a Wulff-shaped particle of rock salt (Fm-3m) ZnO (with water at a chemical potential of -1.5 eV from a free molecule's energy at 0 K, from bulk and surface energies alone) was studied in r2SCAN+rVV10 (remark: this method missed its lab check; rough under about 2 nm), where its equivalent sphere diameter below which it is more stable than the wurtzite (P63mc) phase (at that phase's density) equals 1.9 nm.